Calculated properties

Ta3Mo (Immm), on the lattice of Zr3Mo by HSE06 -> theoretical band gap 0.0 eV